Computed values

Within transition-state theory on r²SCAN+rVV10, the reaction N-[C4H8O]* + Hf(NMe2)4 → N-Hf(NMe2)3* + [C4H8O]NMe2* (Hf(NMe2)4 = tetrakis(dimethylamido)hafnium) at a full inhibitor layer of butanal (bound by butanal → C4H8O*; 0.9 per nm²) on amorphous Si3N4 with 4.3 NH2 and 4.3 NH per nm² (1.16 nm² cell, gas at 10 Pa) (remark: not checked against measurements; its edge-sharing tetrahedra may be unusually reactive; one patch of a glass that a learned potential made; the slab has a lower form; with estimated vibrations) is found to have a log10(A / s⁻¹) for the reaction from the adsorbed state at 250 °C of 13.1 and a log10 of the surface reaction rate constant relative to the adsorbed state, k in s⁻¹, T = 250 °C of -10.3.

Within transition-state theory on r²SCAN+rVV10, the reaction [C2H3O2]* + Ru(EtCp)(dmpd) → dmpd* + [C2H3O2]Ru(EtCp) (Ru(EtCp)(dmpd) = (2,4-dimethylpentadienyl)(ethylcyclopentadienyl)ruthenium) at a full inhibitor layer of acetic acid (bound by AcOH + OH* → C2H3O2* + H2O; 3.4 per nm²), less one molecule per cell, on amorphous SiO2 with 4.1 OH per nm² (1.45 nm² cell, gas at 10 Pa) (remark: not checked against measurements; a higher saddle may lie on the way; from a constrained structure, not a true saddle; one patch of a glass that a learned potential made; the slab has a lower form; with estimated vibrations) is found to have a log10(A / s⁻¹) for the reaction from the adsorbed state at 250 °C of 13.6 and a log10 of the surface reaction rate constant relative to the adsorbed state, k in s⁻¹, T = 250 °C of -27.5.

Within transition-state theory on r²SCAN+rVV10, the reaction O-H* + HfCpCl3 → O-HfCl3* + CpH (HfCpCl3 = trichloro(cyclopentadienyl)hafnium) at a full inhibitor layer of bis(dimethylamino)dimethylsilane (bound by SiMe2(NMe2)2 + H* → SiC4H12N* + C2H7N; 1.7 per nm²) on amorphous HfO2 surface bearing 6.7 OH groups per nm² (surface cell area 1.19 nm², p = 10 Pa) (remark: not checked against measurements; one patch of a glass that a learned potential made; with estimated vibrations) is found to have a log10(A / s⁻¹) for the reaction from the adsorbed state at 250 °C of 12.0 and a log10 of the surface reaction rate constant relative to the adsorbed state, k in s⁻¹, T = 250 °C of 1.5.

Within transition-state theory on r²SCAN+rVV10, the reaction [C2H3O2]* + MoF6 → F* + [C2H3O2]MoF5* at a full inhibitor layer of acetic acid (bound by AcOH + OH* → C2H3O2* + H2O; 5.4 per nm²) on amorphous Al2O3 surface bearing 7.2 OH groups per nm² (surface cell area 1.11 nm², p = 10 Pa) (remark: not checked against measurements; from a constrained structure, not a true saddle; one patch of a glass that a learned potential made; the constraint may raise the top; the reference layer relaxed to a lower form; the slab has a lower form; with estimated vibrations) is found to have a log10(A / s⁻¹) for the reaction from the adsorbed state at 400 °C of 13.2 and a log10 of the surface reaction rate constant relative to the adsorbed state, k in s⁻¹, T = 400 °C of -5.4.

The reaction Ru(tmm)(CO)3 → Ru(tmm)(CO)3* (between the inhibitors; Ru(tmm)(CO)3 = tricarbonyl(trimethylenemethane)ruthenium) at a full inhibitor layer of 1,2,4-triazole (bound by triazole → C2H3N3*; 3.8 per nm²), less one molecule per cell, on bare Ru(0001) slab (surface cell area 1.57 nm², p = 10 Pa) was studied in transition-state theory on r²SCAN+rVV10 (remark: not checked against measurements; from a constrained structure, not a true saddle; the inhibitors move aside, over an unknown barrier; the top may be a constrained point on the way into the layer; with estimated vibrations), where its log10(A / s⁻¹) for the reaction from the adsorbed state at 250 °C equals 12.8 and its log10 of the surface reaction rate constant relative to the adsorbed state, k in s⁻¹, T = 250 °C equals 12.1.

The reaction Ru(tmm)(CO)3 → Ru(tmm)(CO)3* (between the inhibitors; Ru(tmm)(CO)3 = tricarbonyl(trimethylenemethane)ruthenium) at a full inhibitor layer of (dimethylamino)trimethylsilane (bound by SiMe3(NMe2) → SiC5H14N* + ½ H2; 2.0 per nm²) on bare W(110) (1.48 nm² cell, gas at 10 Pa) was studied in transition-state theory on r²SCAN+rVV10 (remark: not checked against measurements; from a constrained structure, not a true saddle; the top may be a constrained point on the way into the layer; with estimated vibrations), where its log10(A / s⁻¹) for the reaction from the adsorbed state at 250 °C equals 12.1 and its log10 of the surface reaction rate constant relative to the adsorbed state, k in s⁻¹, T = 250 °C equals -1.7.

The reaction Ru(tmm)(CO)3 → C7H5O3Ru* + H* (by C-H scission; Ru(tmm)(CO)3 = tricarbonyl(trimethylenemethane)ruthenium) at a full inhibitor layer of aniline (bound by aniline → C6H6N* + ½ H2; 2.6 per nm²) on bare Mo(110) slab (surface cell area 1.54 nm², p = 10 Pa) was studied in transition-state theory on r²SCAN+rVV10 (remark: not checked against measurements; the inhibitors move aside, over an unknown barrier; with estimated vibrations), where its log10(A / s⁻¹) for the reaction from the adsorbed state at 250 °C equals 10.6 and its log10 of the surface reaction rate constant relative to the adsorbed state, k in s⁻¹, T = 250 °C equals -11.8.

The reaction [C5H7O2]* + Ru(EtCp)2 → EtCp* + [C5H7O2]Ru(EtCp)* (Ru(EtCp)2 = bis(ethylcyclopentadienyl)ruthenium) at a full inhibitor layer of acetylacetone (enol) (bound by Hacac → C5H7O2* + ½ H2; 3.4 per nm²), less one molecule per cell, on clean TiN(100) surface (surface cell area 1.78 nm², p = 10 Pa) was studied in transition-state theory on r²SCAN+rVV10 (remark: not checked against measurements; a structure isn't fully relaxed; from a constrained structure, not a true saddle; its electronic state is in doubt; with estimated vibrations), where its log10(A / s⁻¹) for the reaction from the adsorbed state at 250 °C equals 13.5 and its log10 of the surface reaction rate constant relative to the adsorbed state, k in s⁻¹, T = 250 °C equals -30.3.

Within transition-state theory on r²SCAN+rVV10, the reaction O-H* + HfCl4 → O-HfCl3* + HCl at a full inhibitor layer of aniline (bound by aniline + OH* → C6H6N* + H2O; 4.3 per nm²) on amorphous InGaZnO4 with 6.9 OH per nm² (1.16 nm² cell, gas at 10 Pa) (remark: not checked against measurements; from a constrained structure, not a true saddle; one patch of a glass that a learned potential made; the slab has a lower form; the top may be a constrained point on the way into the layer; with estimated vibrations) is found to have a log10(A / s⁻¹) for the reaction from the adsorbed state at 250 °C of 10.6 and a log10 of the surface reaction rate constant relative to the adsorbed state, k in s⁻¹, T = 250 °C of -2.8.

The reaction AlMe3 → C3H8Al* + H* (by C-H scission; AlMe3 = trimethylaluminium) at a full inhibitor layer of butanethiol (bound by BuSH → C4H9S* + ½ H2; 6.1 per nm²) on bare Cu(111) (1.48 nm² cell, gas at 10 Pa) was studied in transition-state theory on r²SCAN+rVV10 (remark: not checked against measurements; a structure isn't fully relaxed; from a constrained structure, not a true saddle; includes a rearrangement of the surface; the inhibitors move aside, over an unknown barrier; with estimated vibrations), where its log10(A / s⁻¹) for the reaction from the adsorbed state at 250 °C equals 11.4 and its log10 of the surface reaction rate constant relative to the adsorbed state, k in s⁻¹, T = 250 °C equals -18.5.

Within transition-state theory on r²SCAN+rVV10, the reaction AcOH → OAc* + H* (by O-H scission; AcOH = acetic acid) on Cu2O(100) surface bearing 5.6 bridging OH groups per nm², representing the native oxide of copper (surface cell area 1.43 nm², p = 10 Pa) (remark: this method missed its lab check on sticking probabilities; with estimated vibrations) is found to have a log10(A / s⁻¹) for the reaction from the adsorbed state at 250 °C of 12.5 and a log10 of the surface reaction rate constant relative to the adsorbed state, k in s⁻¹, T = 250 °C of 8.3.

The reaction SiMe3(NMe2) → SiMe3* + NMe2* (SiMe3(NMe2) = (dimethylamino)trimethylsilane) on amorphous WO3 with 4.1 OH per nm² (a model of tungsten's native oxide) (1.46 nm² cell, gas at 10 Pa) was studied in transition-state theory on r²SCAN+rVV10 (remark: this method missed its lab check on sticking probabilities; one patch of a glass that a learned potential made; with estimated vibrations), where its log10(A / s⁻¹) for the reaction from the adsorbed state at 250 °C equals 14.2 and its log10 of the surface reaction rate constant relative to the adsorbed state, k in s⁻¹, T = 250 °C equals 4.7.

Within transition-state theory on r²SCAN+rVV10, the reaction [C5H13O2Si]* + Ru(tmm)(CO)3 → [C5H13O2Si]Ru(tmm)(CO)2* + CO (Ru(tmm)(CO)3 = tricarbonyl(trimethylenemethane)ruthenium) at a full inhibitor layer of trimethoxy(propyl)silane (bound by Si(nPr)(OMe)3 + H* → SiC5H13O2* + CH4O; 2.3 per nm²), less one molecule per cell, on hydroxylated monoclinic ZrO2 (-111) surface with a bridging OH density of 4.5 nm⁻² (surface cell area 1.33 nm², p = 10 Pa) (remark: not checked against measurements; from a constrained structure, not a true saddle; with estimated vibrations) is found to have a log10(A / s⁻¹) for the reaction from the adsorbed state at 250 °C of 13.1 and a log10 of the surface reaction rate constant relative to the adsorbed state, k in s⁻¹, T = 250 °C of -22.1.

The reaction O-H* + Hf(NMe2)4 → O-Hf(NMe2)3* + HNMe2 (Hf(NMe2)4 = tetrakis(dimethylamido)hafnium) at a full inhibitor layer of aniline (bound by aniline + OH* → C6H6N* + H2O; 3.6 per nm²), less one molecule per cell, on wurtzite CoO(0001) with 5.7 bridging OH per nm² (a model of cobalt's native oxide) (1.40 nm² cell, gas at 10 Pa) was studied in transition-state theory on r²SCAN+rVV10 (remark: not checked against measurements; the reference layer relaxed to a lower form; with estimated vibrations), where its log10(A / s⁻¹) for the reaction from the adsorbed state at 250 °C equals 9.9 and its log10 of the surface reaction rate constant relative to the adsorbed state, k in s⁻¹, T = 250 °C equals -0.2.

Within transition-state theory on r²SCAN+rVV10, the reaction [C5H7O2]* + Hf(NMe2)4 → NMe2* + [C5H7O2]Hf(NMe2)3* (Hf(NMe2)4 = tetrakis(dimethylamido)hafnium) at a full inhibitor layer of acetylacetone (enol) (bound by Hacac → C5H7O2* + ½ H2; 2.7 per nm²), less one molecule per cell, on bare Co(0001) slab (surface cell area 1.47 nm², p = 10 Pa) (remark: not checked against measurements; from a constrained structure, not a true saddle; with estimated vibrations) is found to have a log10(A / s⁻¹) for the reaction from the adsorbed state at 250 °C of 13.1 and a log10 of the surface reaction rate constant relative to the adsorbed state, k in s⁻¹, T = 250 °C of 7.6.